Computed values

Crystal	System	Method	Remark	Result
low-density amorphous InGaZnO4 (4.75 g/cm³)	Ga atom (bonded to 4 O; 3.92 Å from the defect) at interstitial H (charge -1; as H on metal; nearest metals In at 1.9 Å, In at 2.1 Å, In at 2.8 Å, In at 2.8 Å and Zn at 2.9 Å)	LAK on r²SCAN geometries	such values missed their lab check; a learned potential made the glass; the structure isn't a minimum in HSE06; usually not the lowest form at this charge	quadrupole coupling C_Q of ⁷¹Ga 17.8 MHz
am-Ga2O3	Ga atom (bonded to 4 O at 1.84 to 1.87 Å), quenched structure 3, no defects	r2SCAN	such values missed their lab check; a learned potential made the glass; the sign means little, as η is near 1	quadrupole coupling C_Q of ⁷¹Ga 9.6 MHz; field-gradient asymmetry η 0.97
non-crystalline In–Ga–Zn oxide with [In]:[Ga]:[Zn] = 1:3:2	Ga atom (bonded to 4 O; 3.67 Å from the defect) at an O vacancy holding one H (charge +1; as H on metal; the missing O was bonded to 2 In, 1 Ga and 1 Zn; nearest metals In at 2.1 Å, In at 2.2 Å, Ga at 2.2 Å, Zn at 2.6 Å and Zn at 3.6 Å)	r2SCAN	such values missed their lab check; a learned potential made the glass	quadrupole coupling C_Q of ⁷¹Ga 10.9 MHz; field-gradient asymmetry η 0.77